DFT results

With hybrid DFT (HSE06), we obtain for a P-for-O substitution in baddeleyite-type hafnium oxide (O site in a shell of 3 Hf, mean radius 2.08 Å, charge states +2 and +1 with net moments of 1 μB and 0 μB respectively, the +1 state being metastable) (remark: it has rearranged away from the named sites; one charge is never the lowest (negative U)) a generalized coordinate change ΔQ, charge states +2/+1 of 2.35 amu^½ Å and a max. atomic displacement, +2/+1 of 0.19 angstrom. Calculations on a complex of the Ga vacancy and a Sn-for-Ga substitution in gallium nitride (total magnetic moment 2 μB for q = 0 and 1 μB for q = -1) with HISS yield a generalized coordinate change ΔQ, charge states 0/-1 of 1.76 amu^½ Å and a max. atomic displacement, 0/-1 of 0.11 angstrom.